RPBE on r²SCAN geometries predicts that the point defect La_{Ti} in cubic TiC (#225) (rich limits set by the pure elements or spontaneous vacancies, ignoring other compounds) (remark: not checked against measurements) has a solution energy of La under Ti-rich conditions, relative to bulk La of 5.57 eV and a solution energy of La under C-rich conditions, relative to bulk La of 5.07 eV.

PBEsol on HSE06 geometries gives Ti on Ga's site in beta-Ga2O3 (C2/m) (charge 0, spin 1/2, on the Ga site with 6 O at a mean 2.00 Å, about Cs symmetry, nucleus: O with 2 Ga at 1.82 to 1.93 Å and 1 Ti at 2.01 Å, 2.01 Å from the atom with the most spin, mean of 2 alike) a ¹⁷O Fermi contact term of 0.68 MHz, a ¹⁷O dipolar hyperfine coupling T (A∥ = a_iso + 2T) of -1.81 MHz, an eQV_zz/h at the ¹⁷O nucleus of -3.63 MHz and a ∫(ρ↑ − ρ↓) dV over the atom's Voronoi cell of 0.014 electrons.

GGA-PBEsol predicts that nonpolar layered hexagonal AlN in which the layers are held flat and yttrium substitutes for 16.7% of all cations while occupying only alternate basal layers (stress-free, Al40Y8N48 cell) (remark: not checked against measurements) has an a-axis lattice constant of 3.419 Å and a unit-cell parameter c of 4.353 Å.

r²SCAN+rVV10//rev-vdW-DF2 predicts that the reaction Rh(C2H4)2(acac)* → Rh(CH3C(O)CHC(CH2)O)(C2H4)2* + H* on Rh(211) precovered with 4.5 Si per nm² (1.78 nm² cell, acac: acetylacetonate) (remark: the same calculation in rev-vdW-DF2 missed its lab check on clean surfaces' barriers; the slab's lower magnetic state isn't used) has a transition-state energy relative to the adsorbed reactant of 0.58 eV and an apparent activation barrier, referenced to the gas-phase reactant of -3.19 eV.